Simulation summary

diamond cubic Si [Fd-3m], Ge on Si's site next to In on Si's site by hybrid DFT (HSE06) (remark: Ge_Si–In_Si(0) may not be converged) -> total magnetic moment in charge state 0 1 Bohr magnetons
YWB4 [Pbam], interstitial H, in the growth that favours it most by r2SCAN with HSE06 band edges -> formation energy with the Fermi level at midgap 1.58 eV